DFT results

Task: estimate the PBEsol on HSE06 geometries result for the B interstitial in baddeleyite-type HfO2 (charge -2, spin 1/2, about C1 symmetry, nucleus: Hf with 7 O at 2.05 to 2.24 Å, 4.72 Å from the atom with the most spin) (remark: hardly checked against measurements for such a metal; this charge is never the stable one; the orbital term is left out, and may be large; the isotropic part lacks core polarization).
Answer: Hf-177 isotropic HFCC 20.7 MHz and ¹⁷⁷Hf dipolar HFC A_dip (A∥ = A_iso + 2A_dip) 1.54 MHz